Calculated properties

r2SCAN meta-GGA predicts that a Ga atom (bonded to 5 O; 3.98 Å from the defect) at an O vacancy holding one H (charge +1; as H on metal; the missing O was bonded to 1 Ga and 2 Zn; nearest metals Ga at 1.6 Å, Zn at 2.0 Å, Zn at 2.1 Å, Zn at 3.4 Å and Ga at 3.6 Å) in a-InGaZnO4 at a low density of 5.24 g/cm³ (remark: not checked against measurements; a learned potential made the glass; without the cell's charged background, about 0.2 eV higher per unit of positive charge; with the core hole its sign may differ) has an initial-state Ga 1s binding energy relative to the average for gallium in the defect-free film of 0.00 eV and an initial-state Ga 1s core-level shift (CLS) from the same atom's binding energy in the pristine structure of -0.02 eV.